{"formula": "HgPbSSe", "sg": "Pmm2", "xc": "GGA-PBE", "E_f [eV per atom]": -0.23}